Simulation summary

DFT-r2SCAN gives Ag4S3O3 in P1, No. 1 a lattice constant a of 4.193 Å, a lattice constant b of 5.942 Å, a lattice constant c of 7.326 Å, a density of 5.698 g/cm³, a mean distance to the nearest neighbour of 2.115 Å and a shortest distance from Ag to its first shell of neighbours of 1.991 Å.
HSE03 predicts that RhAl in P4/mmm, No. 123 (in the unit cell of AgAl) has a density of states within about 0.2 eV of the Fermi level of 0.380 states/eV per atom and a mean Fermi velocity of 8.415 10⁵ m/s.
DFT-r2SCAN predicts that Hf3Co2Cu in P4/mmm has a formation energy of -0.21 eV per atom.
WC predicts that Ba2HfSe4 in I4/mmm, No. 139 has a volume of 30.3 Å³ per atom.
DFT-HSE06 gives Sr3Au2Mg2P4 in P-3m1, No. 164 a volume of 23.2 Å³ per atom.
DFT-r2SCAN gives Co3N in P6322 a density of states within about 0.2 eV of the Fermi level of 0.934 states/eV per atom, a spin polarisation near the Fermi level of -68.93 % and a largest spin moment on one atom of 1.313 μB.
DFT-r2SCAN predicts that W2N in R-3m, No. 166 (8 GPa) has a density of states within about 0.2 eV of the Fermi level of 0.532 states/eV per atom and a mean Fermi velocity of 4.100 10⁵ m/s.
PET-OMAD-S (machine-learned potential) predicts that VAl5 in P6322, No. 182 has a lowest optical phonon at the zone centre (negative if imaginary) of 153.2 cm⁻¹.
DFT-r2SCAN predicts that ordered Ge0.5Si0.5O2 in Cmmm, No. 65 (+2% biaxial strain parallel to (001)) (remark: without LO-TO splitting) has a highest zone-center phonon frequency of 868 cm⁻¹.
GW (G0W0@PBE) predicts that SrCaAuSb in F-43m has a calculated smallest direct gap of 1.022 eV.
DFT-r2SCAN predicts that Ba2AgO3 in Immm, No. 71 has a volume of 18.2 Å³ per atom.
DFT-PBEsol predicts that ordered Si0.5Ge0.5 in Fmmm, No. 69 (2 GPa) has a volume of 21.9 Å³ per atom.
rev-vdW-DF2 predicts that RhPt2Zn in Cmmm, No. 65 has a formation energy of -0.30 eV per atom.
DFT-r2SCAN gives Si5GeS12 in C2, No. 5 a volume of 25.9 Å³ per atom.
SevenNet-l3i5 (machine-learned potential) predicts that TiWNbC3 in P3m1, No. 156 has a shear modulus (Hill average) of 137.6 GPa, a Young's modulus (Hill average) of 358.2 GPa, an elastic constant C11 of 492.1 GPa, an elastic constant C12 of 198.2 GPa, an elastic constant C13 of 232.2 GPa and an elastic constant C33 of 404.4 GPa.
revTPSS gives ordered In1.5Ga0.5S2Te in Cm, No. 8 a density of states within about 0.2 eV of the Fermi level of 0.066 states/eV per atom.